First-principles data

We ran r²SCAN on B on Ga's site at the extrinsic stacking fault on (0001) in GaN in P63mc (charge 0) and found that its Bader charge of B (on the site nearest the fault plane) is 2.19 e, its distance from B to its nearest atom (on the site nearest the fault plane) is 1.668 Å, its Bader charge of B (far from the fault) is 2.19 e, its distance from B to its nearest atom (far from the fault) is 1.668 Å and its relaxation volume (far from the fault) is -13.1 Å³.